Computed values

At the PW6B95-D3(BJ)//ωB97X-D3(BJ) level, an intermediate of the gas-phase ligand exchange BCl3 + Al(N(CH3)2)3 → BCl2N(CH3)2 + Al(N(CH3)2)2Cl (singlet, both breaking and forming bonds present) (remark: not checked against measurements) shows a H − H(separated reactants) at 298 K of -167.2 kJ mol⁻¹.
According to transition-state theory on rev-vdW-DF2//r²SCAN+rVV10, the reaction [C6H6N]* + MoCl5 → Cl* + [C6H6N]MoCl4 at a full inhibitor layer of aniline (bound by aniline + OH* → C6H6N* + H2O; 4.2 per nm²), less one molecule per cell, on a-HfO2 with an OH site density of 6.7 sites/nm² (in-plane cell area 1.19 nm², pressure of the gas 10 Pa) (remark: not checked against measurements; one patch of a glass that a learned potential made; with estimated vibrations) has a log10 of the forward rate constant from the adsorbed state (s⁻¹) at 400 °C of 7.9.